First-principles data

Calculations on CrNi5 (space group P4/mmm) with LDA yield a magnetic moment per atom of 0.32 Bohr magnetons per atom.

Calculations on ScAgSe2 (scandium silver selenide) (space group R3m) (+3% uniaxial strain along [0001]) with r²SCAN yield an E_strain of 6.285 meV atom⁻¹ and a uniaxial stress (tension positive) of 2.853 GPa.

Calculations on Hf2AlC (space group C2/m) with HISS yield a theoretical band gap of 0.00 eV.

Calculations on CaSn3Te4 (calcium tin telluride) (space group Pm-3m) with r²SCAN yield a volume per atom of 32.5 Å3/atom.

Calculations on PbGe2Si5 (space group Cm) with r²SCAN yield a heat of formation of 0.14 eV per atom.

Calculations on Li6TePo2 (space group Immm) with optB88-vdW yield a bulk modulus K of 25 GPa.

With GGA-PBEsol, we obtain for Mg2STe (space group R3m) a volume per atom of 27.5 Å3/atom.

With LAK, we obtain for CsBa2O6At (space group R-3) an orientationally averaged effective hole mass (harmonic average) of 1.943 m_e.

Calculations on MoCu3Al2 (space group P4/mmm) with GGA-PBEsol yield a wavenumber of the lowest-lying optical phonon at the Brillouin zone centre (negative if imaginary) of 112.2 cm^-1.

With PBE0-1/3, we obtain for Al3InAsSb3 (space group Cm) (at 1 GPa) a theoretical band gap of 2.11 eV.

With GGA-PBEsol, we obtain for SnCu4GeS6 (space group Cm) a volume per atom of 18.7 Å3/atom.

With GGA-PBEsol, we obtain for Ba2SrCaCu (space group P4/mmm) (on the lattice of Ba2SrCaAg) a room-temperature resistivity of 38.9 μΩ-cm.

With LAK, we obtain for Ca4Co intermetallic (space group Pm-3m) a D(E) averaged from about 0.2 eV below to about 0.2 eV above E_F of 0.686 states/eV per atom.

With HSE, we obtain for Cu2Ge (copper germanide) (space group Fm-3m) a volume per atom of 15.2 Å3/atom.

With MS-PBEl, we obtain for Zr5Zn intermetallic (space group P4/mmm) a volume per atom of 21.7 Å3/atom.

Calculations on indium tantalate (InTaO4) (space group I4_1/a) with r2SCAN+D3(BJ) yield an ε_∞ (isotropic average) of 4.719, a zero-frequency electronic refractive index (directional average) of 2.172 and an extraordinary minus ordinary refractive index of -0.091.

With GGA-PBEsol, we obtain for Ca2PbWO6 (calcium lead tungsten oxide) (space group C2/m) an orientationally averaged effective hole mass (harmonic average) of 0.559 m_e, a shear modulus (VRH average) of 35.89 GPa, a modulus of elasticity (Hill average) of 97.16 GPa, a Γ-point frequency of the computational cell's topmost phonon branch of 775.5 cm^-1, a ν (Hill average) of 0.353 and an isotropic aggregate V_P of 4.865 km/s.

With HSE, we obtain for Fe4Si3Ge (space group Im-3m) a heat of formation of 0.19 eV per atom.

With HSE12s+SOC, we obtain for Ti3WPd2 intermetallic (space group Cmmm) (at 3 GPa) a D(E) averaged from about 0.2 eV below to about 0.2 eV above E_F of 0.725 states/eV per atom.

With GGA-PBEsol, we obtain for CaGe2Zn2 (space group I4/mmm) (on the lattice of CaCu2Zn2) a theoretical band gap of 0.00 eV.

Calculations on Nb6C2ON3 (space group Cm) (+2.4% biaxial strain in the (001) plane, other dimensions held) with r²SCAN (remark: without LO-TO splitting) yield a highest phonon wavenumber at q = 0 (without LO–TO splitting) of 666 cm^-1.

With GGA-PBEsol, we obtain for 3C-silicon carbide (+0.5% biaxial strain in the (110) plane) an E_strain of 0.898 meV atom⁻¹ and an average in-plane normal stress (+ tensile, − compressive) of 2.763 GPa.

Calculations on Ti2ZrZn3 intermetallic (space group P4/mmm) (on the lattice of Ti2NbZn3) with GGA-PBEsol yield a phonon-limited resistivity along the c axis at 300 K of 35.20 μΩ-cm, an EPC constant λ of 0.420 and an electron mean free path λ (300 K) of 5.224 nm.

With LDA, we obtain for Ga4PN2Sb (space group Pm) (remark: doubtful: it relaxed to a cell whose proportions differ from the given one's by over 8%) a D(E) averaged from about 0.2 eV below to about 0.2 eV above E_F of 0.156 states/eV per atom.

With GGA-PBEsol, we obtain for Pb2GeSi5 (space group P3m1) a heat of formation of 0.33 eV per atom.

Calculations on AlIn2PSb2 (space group P3m1) with GGA-PBEsol yield a bulk modulus K of 52 GPa.

With r²SCAN, we obtain for Cs2Zn3Zr2S8 (cesium zinc zirconium sulfide) (space group P-1) a volume per atom of 27.4 Å3/atom.

With GGA-PBEsol, we obtain for Sc2InAlN4 (scandium indium aluminum nitride) (space group P3m1) a volume per atom of 13.4 Å3/atom.

Calculations on scheelite strontium tungstate (space group I4_1/a) with r2SCAN+D3(BJ) yield a heat of formation of -2.91 eV per atom. In experiments on SrWO4 (I41/a), the formation enthalpy is -2.879 eV/atom (298 K).

With HSE06+D3, we obtain for ZrHf2S3Se3 (space group P3m1) (at 2 GPa) (remark: without LO-TO splitting) a highest phonon wavenumber at q = 0 (without LO–TO splitting) of 345 cm^-1.

With LDA, we obtain for WMoIrPt intermetallic (space group Pmmm) a volume per atom of 14.5 Å3/atom.

Calculations on La2CuSi (space group Pmmm) with MS-B86bl (remark: doubtful) yield a ⟨v_F⟩ of 3.445 10⁵ m/s.